| crystal | symmetry | system | measured | method | remark | result |
|---|---|---|---|---|---|---|
| ordered Cd0.5Zn0.5S0.75Se0.25 | Pm, no. 6 | - | - | GGA-PBE | - | lattice parameter a 6.729 Å; b lattice parameter 4.050 Å; lattice constant c 7.017 Å; lattice parameter β (conventional cell) 90.03 deg |
| TiCrP | P-62m, no. 189 | manganese substitutional on chromium, 1 out of 9 | - | r²SCAN | - | lattice parameter a 6.368 Å; lattice constant c 3.228 Å; doped-site bond distance d_avg, averaged over the 12 nearest neighbours 2.624 Å; lattice volume change on a per-atom basis -0.413 % |
| ordered Sn0.375Si0.125Ge0.5 | P-43m, no. 215 | aluminum substitutional on tin, 1 out of 12 | - | GGA-PBE | - | lattice parameter a 6.028 Å; doped-site bond distance d_avg, averaged over the 4 nearest neighbours 2.516 Å; lattice volume change on a per-atom basis -1.407 % |
| MgGeN2 | R-3m | S substituting for N, 1 in 14 | - | GGA-PBEsol | - | lattice parameter a 3.028 Å; lattice constant c 15.24 Å; doped-site bond distance d_avg, averaged over the 6 nearest neighbours 2.345 Å; lattice volume change on a per-atom basis 6.545 % |
| Pt3PdSi4 | Pmc21, no. 26 | gallium substitutional on platinum (site 1 of 3), dopant: Ga, 8.33% | - | GGA-PBEsol | - | lattice parameter a 3.603 Å; b lattice parameter 11.91 Å; lattice constant c 5.559 Å; doped-site bond distance d_avg, averaged over the 10 nearest neighbours 2.676 Å; lattice volume change on a per-atom basis 0.653 % |
| Nb4AlC3 | P63/mmc | Si substituting for Al, 25% Si | - | GGA-PBE | - | lattice parameter a 3.153 Å; lattice constant c 24.00 Å; doped-site bond distance d_avg, averaged over the 12 nearest neighbours 2.934 Å; lattice volume change on a per-atom basis -0.723 % |
| ilmenite NiTiO3 | R-3 | - | a = 5.044, c = 13.819 Å (ilmenite), density = 5 g/cm³ (hexagonal, 298 K) | GGA-PBEsol | not the ground state | lattice parameter a 5.003 Å; lattice constant c 13.55 Å; ρ 5.243 g/cc; average distance from each atom to its closest neighbor 1.901 Å; shortest interatomic distance d_min 1.873 Å |
| half-Heusler YPtBi | - | copper substitutional on platinum, dopant: Cu, 25% | - | LDA | - | lattice parameter a 6.582 Å; doped-site bond distance d_avg, averaged over the 8 nearest neighbours 2.830 Å; lattice volume change on a per-atom basis -0.954 % |
| Sc4AlInN6 | C2 | - | - | GGA-PBE | - | lattice parameter a 5.508 Å; b lattice parameter 9.542 Å; lattice constant c 5.467 Å |
| Y2Sc3Al2N7 | R3m, no. 160 | silicon substitutional on nitrogen (site 2 of 7), dopant: Si, 14.3% | - | GGA-PBEsol | - | lattice parameter a 3.175 Å; lattice constant c 58.98 Å; doped-site bond distance d_avg, averaged over the 6 nearest neighbours 2.825 Å; lattice volume change on a per-atom basis 8.998 % |
| TiTaNbC3 | P-3m1, no. 164 | - | - | GGA-PBEsol | - | lattice parameter a 3.114 Å; lattice constant c 15.21 Å |
| ordered Ta0.25Nb0.75As0.5Sb0.5 | Pmm2, no. 25 | tungsten substitutional on niobium (next to 6 Sb), dopant: W, 8.33% | - | r²SCAN | - | lattice parameter a 3.567 Å; b lattice parameter 3.572 Å; lattice constant c 12.13 Å; doped-site bond distance d_avg, averaged over the 6 nearest neighbours 2.727 Å; lattice volume change on a per-atom basis -0.546 % |
| Ga2AlPAs2 | I-4m2, no. 119 | silicon substitutional on aluminum, 1 out of 5 | - | GGA-PBEsol | - | lattice parameter a 3.947 Å; lattice constant c 16.79 Å; doped-site bond distance d_avg, averaged over the 4 nearest neighbours 2.379 Å; lattice volume change on a per-atom basis -0.345 % |
| KMgAs | P4/nmm | Cu substituting for Mg, 1 in 8 | - | GGA-PBE | - | lattice parameter a 4.511 Å; lattice constant c 7.951 Å; doped-site bond distance d_avg, averaged over the 4 nearest neighbours 2.675 Å; lattice volume change on a per-atom basis -1.839 % |
| ordered W0.5Mo0.5S0.5Se1.5 | P3m1, no. 156 | - | - | PBE+D3(BJ) | - | lattice parameter a 3.246 Å; lattice constant c 25.21 Å |
| W2SSe3 | P3m1 | As substituting for Se (site 2 of 3), 1 in 12 | - | rev-vdW-DF2 | - | lattice parameter a 3.281 Å; lattice constant c 12.74 Å; doped-site bond distance d_avg, averaged over the 3 nearest neighbours 2.562 Å; lattice volume change on a per-atom basis -0.652 % |
| In2Ga3AlSb6 | P1 | Se substituting for Sb (site 5 of 6), 1 in 12 | - | r²SCAN | - | lattice parameter a 4.451 Å; b lattice parameter 7.698 Å; lattice constant c 11.74 Å; doped-site bond distance d_avg, averaged over the 4 nearest neighbours 2.696 Å; lattice volume change on a per-atom basis -0.061 % |
| MoVS4 | P-6m2 | Sc substituting for V, 1 in 4 | - | PBE+D3(BJ) | - | lattice parameter a 3.184 Å; lattice constant c 11.83 Å; doped-site bond distance d_avg, averaged over the 6 nearest neighbours 2.477 Å; lattice volume change on a per-atom basis 2.688 % |
| AgCuIn2Te4 | I-4, no. 82 | - | - | GGA-PBEsol | - | lattice parameter a 6.306 Å; lattice constant c 12.61 Å |
| ordered Ge1.25Si0.75C | Pm, no. 6 | gallium substitutional on germanium (site 2 of 5), dopant: Ga, 10% | - | GGA-PBE | - | lattice parameter a 6.144 Å; b lattice parameter 3.414 Å; lattice constant c 8.602 Å; doped-site bond distance d_avg, averaged over the 2 nearest neighbours 2.081 Å; lattice volume change on a per-atom basis -0.257 % |
| AgAl3 | Cmmm, no. 65 | copper substitutional on silver, 1 out of 8 | - | r²SCAN | - | lattice parameter a 5.618 Å; b lattice parameter 8.069 Å; lattice constant c 2.839 Å; doped-site bond distance d_avg, averaged over the 12 nearest neighbours 2.784 Å; lattice volume change on a per-atom basis -1.273 % |
| MoAlB MAB phase | - | carbon substitutional on boron, 1 out of 10 | - | r²SCAN | - | lattice parameter a 3.208 Å; b lattice parameter 13.98 Å; lattice constant c 3.079 Å; doped-site bond distance d_avg, averaged over the 2 nearest neighbours 1.751 Å; lattice volume change on a per-atom basis -0.404 % |
| ordered Ge1.5Si1.5N4 | Imm2, no. 44 | - | - | GGA-PBE | - | lattice parameter a 5.692 Å; b lattice parameter 5.716 Å; lattice constant c 8.068 Å; ρ 5.241 g/cc; average distance from each atom to its closest neighbor 1.875 Å; average distance d_avg from Ge to the 4 nearest atoms 1.948 Å |
| Zn6S5Te | P3m1, no. 156 | chlorine substitutional on sulfur (site 4 of 5), 1 out of 20 | - | GGA-PBEsol | - | lattice parameter a 3.896 Å; lattice constant c 19.07 Å; doped-site bond distance d_avg, averaged over the 4 nearest neighbours 2.533 Å; lattice volume change on a per-atom basis 1.465 % |